Simulation summary

With r²SCAN, we obtain for an In atom (neighbours O at 1.99, 2.06, 2.18, 2.29 and 2.61 Å; nearest metal In at 3.16 Å; 2.46 Å from the defect) at an O vacancy (charge +2; the missing O was bonded to 3 In; nearest metals In at 2.2 Å, In at 2.5 Å, In at 3.1 Å, Ga at 3.5 Å and In at 3.5 Å) in a-InGaZnO (In:Ga:Zn = 3:1:1) (remark: not checked against measurements; a learned potential made the glass; without the cell's charged background, about 0.2 eV higher per unit of positive charge; with the core hole its sign may differ) an initial-state In 1s binding-energy shift (relative to its element's mean in the defect-free film) of 0.91 eV and an initial-state In 1s binding-energy shift (relative to the same atom without the defect) of 0.94 eV.